CaPtCuGa2 [I-4m2], (100) surface, 8.2 Å film / DFT-r2SCAN / theoretical energy band gap 0.00 eV
Co2 Y2 Zn1 [Immm] / DFT-HSE06 / theoretical energy band gap 0.00 eV
ordered Sc3AsSe0.5S1.5 [C2] / DFT-r2SCAN / theoretical energy band gap 0.00 eV
Mo2 S5 Te1 W1 [Cm], atomically thin sheet, layer number N = 1 / HSE06+D3(BJ) / theoretical energy band gap 2.05 eV
As2 Co1 O6(10-11) surface [P-31m], 12.1 Å thin film / DFT-PBEsol (remark: not the ground state) / theoretical energy band gap 0.30 eV
ordered Rb0.5Na0.5PbAs(11-20) surface [P3m1], 8.5 Å thin film / DFT-HSE06 / theoretical energy band gap 0.66 eV
Cu2 S1 Se2 Sn1(110) surface [Cmc21], 11.8 Å thin film / HISS / theoretical energy band gap 1.29 eV
Ce1 Mg1 Sn2 [I-42m] / DFT-r2SCAN / theoretical energy band gap 0.00 eV
Cu2 Fe1 Pt3(010) surface [Cmmm], 11.7 Å thin film / DFT-HSE06 / theoretical energy band gap 0.00 eV
YRuSb2 [P4/nmm], (100) surface, 13.0 Å film / SOGGA / theoretical energy band gap 0.00 eV
Ca2 Cu1 Mg2, (11-20)-oriented film, film thickness ~8 Å, plane indexed on the ordered lattice, Li replacing the outermost Ca atoms / DFT-HSE06 / theoretical energy band gap 0.00 eV
Au1 Ge1 Zn1(110) surface [F-43m], 6.4 Å thin film / DFT-PBEsol / theoretical energy band gap 0.00 eV
RbK3Na2As2 [P3m1], (11-20) surface, 10.6 Å film / DFT-HSE06 / theoretical energy band gap 0.59 eV
Al5 Rh1 Ru4(110) surface [P4/mmm], 8.4 Å thin film / HSE12s+SOC / theoretical energy band gap 0.00 eV
ordered Ba0.5Ca0.5As(11-20) surface [P-6m2], 14.2 Å thin film / r²SCAN+D4 / theoretical energy band gap 0.00 eV
Pt1 Si2 Ti1(010) surface [Pmn21], 11.1 Å thin film / DFT-HSE06 / theoretical energy band gap 0.00 eV